DFT results

Calculations on a B_Al-V_Al pair in wurtzite AlN (P6_3mc, #186) (charge -2, spin 1/2, about C1 symmetry, nucleus: Al with 4 N at 1.88 to 1.90 Å, 4.65 Å from the atom with the most spin) with PBEsol on HSE06 geometries yield a quadrupole coupling eQVzz/h of ²⁷Al of 2.14 MHz and a net spin on the atom (in its Voronoi cell) of 0.003 electrons.

Calculations on a Si_Al-V_Al pair in alpha-Al2O3 (charge +1, spin 3/2, about C3 symmetry, nucleus: Al with 6 O at 1.82 to 2.00 Å, 1.93 Å from the atom with the most spin, mean of 3 alike) with HSE06 (remark: the ground state is unsure) yield a quadrupole coupling eQVzz/h of ²⁷Al of 3.53 MHz, a field-gradient asymmetry η of 0.62, a net spin on the atom (in its Voronoi cell) of -0.007 electrons, a net s spin on the atom (in its PAW sphere) of -0.003 electrons, a net p spin on the atom (in its PAW sphere) of -0.004 electrons and a net d spin on the atom (in its PAW sphere) of -0.001 electrons.